| Compound | Symmetry | System | Functional | Remark | Electron effective mass [electron masses] | experiment |
|---|---|---|---|---|---|---|
| Ca4SeTe3 | P-4m2 | - | PBEsol | - | 0.29 | - |
| rock-salt KBr | Fm-3m | - | PBE+D3(BJ) | - | 0.38 | electron mass 0.7 m_e (polaron mass, cyclotron resonance) |
| GeBr4 | P-43m | - | rev-vdW-DF2 | doubtful | 0.48 | - |
| t-selenium | - | - | PBE+D3(BJ) | - | 0.09 | - |
| barium indium niobium oxide Ba$_4$InNbO$_8$ | C2/m, No. 12 | - | SCAN | doubtful | 2.26 | - |
| ordered Sn$_{0.125}$Si$_{0.875}$C | P3m1, No. 156 | - | GFN1-xTB (tight binding) | - | 0.85 | - |
| ordered W$_{0.25}$Mo$_{0.75}$S$_2$ | Imm2, No. 44 | +0.5% biaxial strain in the (010) plane | PBE+D3(BJ) | doubtful | 0.60 | - |
| yttrium scandium gallium nitride YScGaN$_3$ | Imm2, No. 44 | - | SCAN | - | 0.39 | - |
| cubic lanthanum aluminate | Pm$\bar{3}$m, No. 221 | +3% uniaxial strain along [110] | PBE | - | 0.57 | - |
| Be2ZnCdO4 | Pm | -1.5% uniaxial strain along [100] | PBEsol | - | 0.31 | - |
| GeBi$_2$SeTe$_3$ | R3m, No. 160 | - | vdW-DF | doubtful: the gap is so narrow that the bands may be inverted | 0.60 | - |
| yttrium scandium indium nitride Y$_2$Sc$_2$InN$_5$ | R3m, No. 160 | - | PBEsol | - | 0.33 | - |
| ordered Cd$_{0.2}$Zn$_{0.8}$S$_{0.8}$Te$_{0.1}$Se$_{0.1}$ | Pm, No. 6 | -1.5% uniaxial strain along [100] | PBEsol | - | 0.14 | - |
| hexagonal gadolinium oxide | - | +1% biaxial strain in the (0001) plane | PBEsol | doubtful | 3.07 | - |
| ordered Ga$_{0.2}$Al$_{0.8}$Sb | R3m, No. 160 | -0.75% biaxial strain in the (0001) plane | PBE | - | 0.06 | - |
| potassium mercury fluoride K$_2$HgF$_4$ | I4/mmm, No. 139 | - | PBEsol | - | 0.68 | - |
| silver hafnium molybdenum oxide Ag$_2$HfMoO$_6$ | R$\bar{3}$, No. 148 | - | PBEsol | - | 0.47 | - |
| ordered In$_{0.2}$Ga$_{0.8}$N | R3m, No. 160 | +4.5% shear strain between [11-20] and [1-100] | PBE | - | 0.09 | - |
| Zr$_3$Si$_3$N$_8$ | R3, No. 146 | - | mBJ | - | 1.10 | - |
| InGaTe2 | - | sheet | PBEsol | doubtful | 0.12 | - |
| Al2CTe | R3m | - | r2SCAN | - | 0.31 | - |
| HfPtS2Se2 | Pm | - | LDA | - | 0.49 | - |
| Li2Ga2SiGe3O12 | P1 | - | RPBE | - | 0.38 | - |
| rubidium cadmium scandium nitride RbCdScN$_2$ | P$\bar{4}$m2, No. 115 | on the lattice of RbMgScN2 | r2SCAN | - | 0.28 | - |
| GeSi3O8 | C2/m | - | PBE | - | 0.48 | - |
| Zn$_2$NBr | P3m1, No. 156 | - | vdW-DF-cx | doubtful: the gap is so narrow that the bands may be inverted | 0.06 | - |
| ordered Ge$_{0.25}$Sn$_{0.75}$O | P4mm, No. 99 | - | r2SCAN | - | 0.26 | - |
| ordered W$_{0.5}$Mo$_{0.5}$STe | Cm, No. 8 | +0.75% biaxial strain in the (100) plane | LDA | - | 0.52 | - |
| demicheleite-(Br) (bismuth sulfobromide) | - | - | r2SCAN+D3(BJ) | - | 0.42 | - |
| α-LiSiNO | - | -1.2% uniaxial strain along [010] | vdW-DF-C09 | - | 0.48 | - |
| Ba2ZrTiO6 | Amm2 | +3% biaxial strain in the (001) plane, other dimensions held | PBEsol | - | 1.09 | - |
| ordered Zr$_{0.25}$Ti$_{0.75}$O$_2$ | P1, No. 1 | - | r2SCAN | doubtful | 4.08 | - |